[r2SCAN] rhombohedral Cu4 S3 (R-3m): calculated density = 5.01 g cm⁻³, energy above the convex hull of competing phases = 71 meV per atom, cohesive energy per atom = 3.69 eV per atom, N(EF) = 0.64 per eV per atom
[r²SCAN+rVV10] tetragonal Mg1 Mn3 Te4 (P-4m2): calculated density = 4.61 g cm⁻³, energy above the convex hull of competing phases = 16 meV per atom, cohesive energy per atom = 3.44 eV per atom
[r2SCAN] orthorhombic Ag2 Ba1 S4 Sn1 (I222): calculated density = 4.90 g cm⁻³, energy above the convex hull of competing phases = -45 meV per atom, cohesive energy per atom = 3.77 eV per atom; vs measured: density 4.99 g/cm³ (orthorhombic, single crystal, X-ray density)
[r²SCAN+rVV10] rhombohedral calcium cyanamide (CaCN2) (R-3m): calculated density = 2.32 g cm⁻³, energy above the convex hull of competing phases = -451 meV per atom, cohesive energy per atom = 5.94 eV per atom; vs measured: density 2.29 g/cm³ (hexagonal, 298 K)
[r2SCAN] orthorhombic N3 Nb2 (Pnma): calculated density = 7.57 g cm⁻³, energy above the convex hull of competing phases = 13 meV per atom, cohesive energy per atom = 6.57 eV per atom, N(EF) = 0.24 per eV per atom
[r²SCAN+rVV10] tetragonal Hg1 S4 Sn1 Tl2 (I-42m): calculated density = 6.98 g cm⁻³, energy above the convex hull of competing phases = 15 meV per atom, cohesive energy per atom = 3.09 eV per atom; vs measured: density 6.876 g/cm³ (tetragonal, calculated from X-ray cell)
[r2SCAN] rhombohedral As12 La1 Os3 Re1 (R-3): calculated density = 9.33 g cm⁻³, energy above the convex hull of competing phases = 27 meV per atom, cohesive energy per atom = 4.51 eV per atom, N(EF) = 0.36 per eV per atom
[r²SCAN+rVV10] trigonal Ca1 Cd2 Sb2 (P-3m1): calculated density = 5.94 g cm⁻³, energy above the convex hull of competing phases = -56 meV per atom, cohesive energy per atom = 2.67 eV per atom
[r²SCAN+rVV10] monoclinic Al3 As4 In2 Sb1 (C2): calculated density = 4.71 g cm⁻³, energy above the convex hull of competing phases = 38 meV per atom, cohesive energy per atom = 3.60 eV per atom
[r²SCAN+rVV10] orthorhombic tungsten dinitride (WN2) (Pmmn): calculated density = 9.50 g cm⁻³, energy above the convex hull of competing phases = 258 meV per atom, cohesive energy per atom = 6.26 eV per atom; vs measured: WN2 (hexagonal): density 7700 kg/m³
[r2SCAN] triclinic Au1 Ce1 Eu2 O6 (P-1): calculated density = 8.41 g cm⁻³, energy above the convex hull of competing phases = 60 meV per atom, cohesive energy per atom = 5.58 eV per atom, N(EF) = 0.99 per eV per atom
[r2SCAN] CsRbPtCd (F-43m): calculated density = 6.08 g cm⁻³, energy above the convex hull of competing phases = 342 meV per atom, cohesive energy per atom = 1.90 eV per atom, N(EF) = 0.00 per eV per atom